We ran r2SCAN+SOC on the Zr(Nb) defect (12-fold site) in Nb5Se4 in I4/m (1-in-15 replacement) (remark: doubtful: it includes the strain energy of another functional's geometry) and found that its substitution energy is -0.34 eV.